Within GGA-PBEsol, TaW$_7$ (C2/m) (-2.25% biaxial strain parallel to (001)) is found to have a unit-cell parameter a of 10.27 Å, a unit cell dimension b of 8.755 Å, a unit cell dimension c of 2.804 Å, a theoretical density of 19.62 g/cm3, a mean nearest-neighbour (NN) spacing of 2.674 Å and a shortest W–neighbor distance in the first coordination shell of 2.667 Å. AgAl$_3$ (Cmmm) was studied in GGA-PBEsol, where its unit-cell parameter a equals 5.674 Å, its unit cell dimension b equals 7.998 Å, its unit cell dimension c equals 2.868 Å, its theoretical density equals 4.818 g/cm3, its mean nearest-neighbour (NN) spacing equals 2.837 Å and its shortest Al–neighbor distance in the first coordination shell equals 2.837 Å. Within r²SCAN, Sr$_2$ZrNbO$_6$ (P4/mmm) is found to have a unit-cell parameter a of 4.091 Å, a unit cell dimension c of 8.198 Å, a theoretical density of 5.512 g/cm3 and a mean nearest-neighbour (NN) spacing of 2.201 Å. Within GGA-PBEsol, Sr$_2$ZrPbO$_6$ (Pmm2) is found to have a unit-cell parameter a of 4.155 Å, a unit cell dimension b of 8.324 Å, a unit cell dimension c of 4.261 Å, a theoretical density of 6.420 g/cm3 and a mean nearest-neighbour (NN) spacing of 2.170 Å. Within GGA-PBEsol, Sn$_2$Si$_3$C$_4$Ge (R3m) (+0.5% biaxial strain parallel to (0001)) is found to have a unit-cell parameter a of 3.434 Å, a unit cell dimension c of 42.62 Å, a theoretical density of 5.063 g/cm3, a mean nearest-neighbour (NN) spacing of 1.997 Å, a shortest Ge–neighbor distance in the first coordination shell of 2.264 Å and a d$_{max}$ from Ge to its first coordination shell of 2.264 Å. ordered Ta$_{0.25}$Nb$_{0.75}$P (Pm) (+1% [001] uniaxial strain) was studied in GGA-PBE, where its unit-cell parameter a equals 6.372 Å, its unit cell dimension b equals 3.321 Å, its unit cell dimension c equals 6.654 Å, its theoretical density equals 7.012 g/cm3, its mean nearest-neighbour (NN) spacing equals 2.454 Å and its shortest Ta–neighbor distance in the first coordination shell equals 2.405 Å. Within GGA-PBE, Sm2Fe3Ge (P63/mmc) is found to have a unit-cell parameter a of 5.274 Å and a unit cell dimension c of 8.610 Å. Si$_8$C$_7$Ge (Pm) was studied in GGA-PBEsol, where its unit-cell parameter a equals 5.552 Å, its unit cell dimension b equals 3.125 Å, its unit cell dimension c equals 10.68 Å, its theoretical density equals 3.471 g/cm3, its mean nearest-neighbour (NN) spacing equals 1.912 Å and its angle β between the conventional lattice vectors a and c equals 99.85 degrees. RuIrO$_4$ (Cmmm) was studied in r²SCAN, where its unit-cell parameter a equals 6.349 Å, its unit cell dimension b equals 6.360 Å, its unit cell dimension c equals 3.148 Å, its theoretical density equals 9.335 g/cm3, its mean nearest-neighbour (NN) spacing equals 1.953 Å and its shortest Ru–neighbor distance in the first coordination shell equals 1.939 Å. Within GGA-PBEsol, In6AlAs3Sb4 (Cm) (at 0.5 GPa) is found to have a unit-cell parameter a of 7.674 Å, a unit cell dimension b of 4.430 Å, a unit cell dimension c of 25.45 Å, a theoretical density of 5.509 g/cm3, a mean nearest-neighbour (NN) spacing of 2.671 Å and an average As-site bond length (4 nearest neighbors) of 2.666 Å. Within r²SCAN, SnO$_2$ (C222$_1$) is found to have a unit-cell parameter a of 5.709 Å, a unit cell dimension b of 9.856 Å, a unit cell dimension c of 9.689 Å, a theoretical density of 3.672 g/cm3, a mean nearest-neighbour (NN) spacing of 1.931 Å and a minimum pair distance r$_{min}$ around Sn sites of 1.918 Å. Experimentally, SnO2 (cassiterite, P42/mnm) has a density of 6.95 g/cm³ (single crystal). Within GGA-PBEsol, SnSi$_2$O$_6$ (C2) (-0.75% biaxial strain parallel to (001)) is found to have a unit-cell parameter a of 9.131 Å, a unit cell dimension b of 4.832 Å, a unit cell dimension c of 5.704 Å, a theoretical density of 3.575 g/cm3, a mean nearest-neighbour (NN) spacing of 1.662 Å and a shortest Si–neighbor distance in the first coordination shell of 1.623 Å.